First-principles data

Task: estimate the optB88-vdW//rev-vdW-DF2 result for the dissociation step *CH3C → *CH3 + *C on the (10-11) facet of Ru (remark: not checked against measurements).
Answer: reaction energy at infinite separation of the adsorbed species 0.03 eV